Formula  Space group  System  Method  Remark  Result
(010) In₃GaP₃Sb surface  Amm2, #38  12.5 Å film  PBEsol  -  IP 4.52 eV
YAuAgAl  F4̄3m, #216  Ag(Al)[0], 32-atom cell, from the pure elements  TPSS  doubtful: it includes the strain energy of another functional's geometry  defect formation enthalpy ΔH_f 0.54 eV
NiBi3  Pnma  (010) surface, 10.2 Å film  HSE06  -  work function 4.16 eV
α-cristobalite GeO₂  P4₁2₁2, #92  Fe(Ge), 1 in 8  PBEsol+SOC  -  total magnetization of the cell 3.998 μ_B; maximum spin magnetic moment on a single atom 3.037 μ_B; maximum absolute local orbital moment 0.010 μ_B
BaPd₅  P6/mmm, #191  Cd(Pd) (6-fold site), 1 in 30  HSE12  -  density of states within about 0.4 eV of the Fermi energy 0.489 states/eV per atom
TiTaV₂Ge₂  P4mm, #99  Zr(Ta), 1 in 4  HSE06  -  substitution energy E_sub -0.67 eV
(010) Ag₅In₄ surface  P1̄, #2  9.1 Å film  r²SCAN  -  work function 4.24 eV
PtInF₆  C2/m, #12  two-dimensional crystal, 2 layers  r²SCAN+D3(BJ)  doubtful: the average over energy may be far from the value at the Fermi level itself, and can even change the other way  density of states within about 0.2 eV of the Fermi energy 0.635 states/eV per atom
(112̄0) In₂Ga₃AsSb₄ surface  R3m, #160  4.4 Å film  r²SCAN+D3(BJ)  -  electron affinity (EA) 3.76 eV
Mg₂CdZnS₄  I4̄2m, #121  Bi(Cd), 1 in 4  N12  doubtful: it includes the strain energy of another functional's geometry  substitution energy E_sub 2.59 eV
Mg6CdZnO8  C2/m  -  HISS  -  calculated largest eigenvalue gap in the neighborhood of the Fermi level 5.512 eV; calculated highest occupied to lowest unoccupied eigenvalue gap 5.512 eV
HfTa₃Nb₂N₆  P3m1, #156  Nᵢ[0], 48-atom cell, from the pure elements  r²SCAN  -  defect formation enthalpy ΔH_f 4.36 eV